Computed values

Ga5Al3Sb8 (gallium aluminum antimonide) [No. 8] by PET-MAD-S 1.6 (machine-learned potential) → ΔHf -0.24 eV atom⁻¹